Calculated properties

crystal, symmetry, case, theory, remark, result
amorphous SrTiO3, -, "reaction Sr-O + NH3 → Sr-NH2 + H-O of one molecule with one Sr-O bond, at one 2.5 Å bond picked as typical, with the attacked Sr bonded to 8 O, and the leaving O to 1 Ti and 4 Sr at angles of 87°, 95°, 104° and 105° to the bond", r²SCAN on r²SCAN+rVV10 geometries, "barely checked against measurements; a learned potential made the glass; other bonds change too; probably about 0.2 eV too low, to judge by coupled cluster on molecules; the search is unsure in glasses with a metal; the attacked bond doesn't fully break", transition-state energy (relative to the free gas and the empty glass) 2.06 eV
SiHSiH(ads) → 2 SiH(ads) on Rh(100), -, -, harmonic transition-state theory on rev-vdW-DF2, this method missed its lab check on barriers; an adsorbate has partly split, log10 of the forward rate constant in s⁻¹ (200 °C) 1.1; log10 of the forward rate constant in s⁻¹ (300 °C) 3.2; log10 of the forward rate constant in s⁻¹ (400 °C) 4.6
hydroxylated α-Al₂O₃(11̄02) surface with 4.1 terminal and 4.1 bridging OH groups per nm², -, "Al atom (in C2H6Al; bonded to 2 C, and to 2 O of the surface) of reacted AlMe3 (split into C2H6Al (on Al and O) and CH3 (on Al)), adsorbed at a surface density of 0.82 × 10¹⁴ per cm²", HSE06 ΔSCF on r²SCAN+rVV10 geometries, "its lab check passed, but had no case like this; other products may be lower", core-level Al 2p3/2 binding-energy shift (relative to the substrate's own line) 0.15 eV
wurtzite aluminum nitride, P6₃mc, "vacancy–gallium complex (V_Al–Ga_Al), total magnetic moment 2 μB for q = -1 and 1 μB for q = -2", DD-r²SCAN, -, transition level above valence band (-1/-2) 2.93 eV; transition level below conduction band (-1/-2) 3.72 eV